Simulation summary

compound  space group  system  functional  result  expt.
stannite Cu2GeTe4Zn  -  -  r2SCAN+rVV10  theoretical density 6.01 g/cm3; formation energy with respect to competing phases 14 meV per atom; cohesive energy of the solid 3.21 eV atom⁻¹; total density of states (TDOS) at EF 0.04 per eV per atom  density 6.067 g/cm³ (stannite, 300 K, X-ray)
SrCu2O2  Immm  (101) surface  r²SCAN  ionization energy 3.93 eV  -
ClGaNiS2  No. 9  -  r2SCAN+rVV10  highest magnetic moment on any atom 1.49 Bohr magnetons; μ_0M_s 0.00 T; lowest energy among non-FM spin configurations, referenced to FM -1 meV per magnetic atom  -
ThCo4Pb intermetallic  No. 119  -  r²SCAN  total magnetic moment per atom 1.01 μ_B/atom  -
tungstia  No. 9  -  r²SCAN  K0 101 GPa  WO3 (P21/c): bulk modulus 27 GPa
zirconium thallium carbide MAX phase (10-12)  -  -  r²SCAN  surface energy per unit area 1.86 J/m2  -
Bi2In13Se21  R-3  -  r²SCAN  total magnetic moment per atom 0.00 μ_B/atom  -
TaRe7Te8Se8Cl32  P1  -  HSE06+D3  theoretical band-gap energy (incl. SOC) 1.24 eV; theoretical density 4.72 g/cm3; formation energy with respect to competing phases 54 meV per atom  -